formula, space group, theory, result
Al2MoO9Sr3, P-3m1, r2SCAN, field gradient Vzz (Al) 0.63 ×10²¹ V/m²; field gradient's asymmetry (Al) 0.00; quadrupole coupling size (Al) 2.23 MHz; highest NQR line (Al) 0.668 MHz; field gradient Vzz (Mo) 0.38 ×10²¹ V/m²; field gradient's asymmetry (Mo) 0.00
LaNaSe4Sn2, P2/m, r2SCAN+rVV10, field gradient Vzz (Na) -0.053 ×10²¹ V/m²; field gradient's asymmetry (Na) 0.98; quadrupole coupling size (Na) 0.133 MHz; highest NQR line (Na) 0.076 MHz; field gradient Vzz (La) -4.64 ×10²¹ V/m²; field gradient's asymmetry (La) 0.26